| Crystal | Symmetry | Functional | Result |
|---|---|---|---|
| monoclinic EuCdB5O10 | P2_1/c | r2SCAN | electrons per atom (filled shells, Eu 5d) 1.1; band centre from the valence band top (filled shells, Eu 5d) -3.03 eV; electrons per atom (filled shells, Eu 4f) 6.2; band centre from the valence band top (filled shells, Eu 4f) -0.92 eV; electrons per atom (filled shells, Cd 4d) 9.9; band centre from the valence band top (filled shells, Cd 4d) -5.93 eV |
| monoclinic Cu3Co(OH)6Cl2 | P2_1 | r2SCAN+U | energy above hull 0.0 meV/atom; density 3.71 g/cm³ |